Simulation summary

CH3CHCH2* → CH3CCH2* + H* on the Si-terminated tetragonal WSi2(112) surface by rev-vdW-DF2 (remark: not checked against measurements) → reaction energy with each species adsorbed separately 0.05 eV
the gas-phase dissociation ScH2(NH2) → ScH2 + NH2 by B2GP-PLYP-D3(BJ)//ωB97X-D3(BJ) (remark: not checked against measurements) → BDE(0 K) 4.42 eV
vapor-phase conversion of ScCl3 and Al(C2H5)3 into Sc(C2H5)Cl2 and Al(C2H5)2Cl by exchange of ligands by collision-limit rate theory on PW6B95-D3(BJ)//ωB97X-D3(BJ) (remark: not checked against measurements; no saddle was found, and the real rate may be far lower; the pair may be trapped as a complex) → upper bound on log10(k∞/cm³ molecule⁻¹ s⁻¹) at 100 °C -11.6, upper bound on log10(k∞/cm³ molecule⁻¹ s⁻¹) at 200 °C -10.9, upper bound on log10(k∞/cm³ molecule⁻¹ s⁻¹) at 300 °C -10.5, upper bound on log10(k∞/cm³ molecule⁻¹ s⁻¹) at 400 °C -10.2
Cl on O's site in amorphous InGaZnO4 of low density (5.53 g/cm³), at an O site originally bonded to Ga at 1.85 Å, Zn at 1.93 Å, In at 2.14 Å by r²SCAN (remark: a learned potential made the glass; not checked against measurements; one site in one model; the ion has left its site, so it's more like an interstitial near a neutral vacancy; includes a lasting rearrangement of the glass) → E_CBM - E(+/-) -0.50 eV
gas-phase dissociation SiEt3 → SiEt2 + C2H5 by PBE0-D3(BJ)//ωB97X-D3(BJ) (remark: not checked against measurements) → BDE(0 K) 2.62 eV
hydroxylated α-Al2O3(0001), with 15.3 bridging OH per nm², reaction O-H* + HfCl4 → O-HfCl3* + HCl (first ligand exchange), 1.37 nm² cell by r2SCAN+rVV10 (remark: other bonds change too) → zero-point energy correction to the reaction energy from the separated reactants to the separated products -0.14 eV
gaseous Rh(C2H4)Cp by PW6B95-D3(BJ)//ωB97X-D3(BJ) → ΔEST (triplet minus singlet) 28.3 kJ/mol
a Si dangling bond (backed by two N and one O) near the interface of Si2N2O on Si(001), 3.5 Å into the amorphous Si2N2O from interface 1, total charge 0, reaction: Si• + HF → Si-F + H by HISS (remark: one path at one site in one model; the released atom ends up bonded, not free; an end point may not be fully relaxed; not checked against measurements) → energy of the initial state with respect to the neutral dangling bond plus free HF 0.06 eV, relative energy of the transition state (zero: separated neutral dangling bond and HF gas molecule) 1.12 eV, EFS relative to neutral DB + HF(g) -0.45 eV, reaction energy referenced to isolated reactants, with the products fully separated -0.80 eV
C2/m β-Ga2O3 with 1.67% Ta substitution on the Ga sublattice (6.3×10²⁰ dopants/cm³), periodic supercell, dopant charge state q = 0, site next to 6 O, undoped r2SCAN cell parameters, SOC not included by LAK on r2SCAN geometries (remark: not checked against measurements) → ratio of doped to pristine band group velocity at the Fermi level, with supercell folding corrected for 0.98, Fermi-surface spectral weight of the unfolded band 98 %, contribution of tantalum orbitals to the band on the Fermi surface (FS) 1.2 %, projected weight of the undoped band on the atom to be replaced, at the Fermi surface 0.9 %
bare W(110) slab, surface W atom (bonded to H and 10 W, and to C of the adsorbate; level with the adsorbate-free surface's top heavy atom; one of 2 alike) beside the adsorbed product of the step SiMe3* → SiMe2* + Me* (earlier: SiMe3(NMe2) dissociates at its bond to NMe2), 0.88 nm⁻² coverage by RPBE ΔSCF on r2SCAN+rVV10 geometries (remark: its lab check passed, but had no case like this; the product may have lower forms) → W 4f7/2 binding energy (referenced to the Fermi level, calibrated to one measured line) 31.25 eV, W 4f7/2 CLS relative to the substrate component -0.14 eV
cubic InP (space group F-43m, No. 216), (111) intrinsic stacking fault, 2% biaxial tensile strain in the plane, periodic repeat of 47 Å by r²SCAN (remark: not checked against measurements) → computed band gap of the perfect crystal 0.733 eV
Au substituting for Ti in amorphous Ti42Si8N50, averaged over the different sites by r²SCAN (remark: not checked against measurements; a learned potential made the glass; some hops differ from the host atom's; some hops don't start from their lowest state; sites were chosen for an easy hop of the host's atom) → defect-pair binding energy with a neighbouring V_Ti (positive: attractive, negative: repulsive) 0.16 eV